First-principles data

Compound & System & Functional & Density of states within about 0.2 eV of the Fermi level [states/eV per atom] \\
\hline
(0 0 1) NaCl-type hafnium(IV) carbide surface & 20.9 Å thin film & r2SCAN & 0.098 \\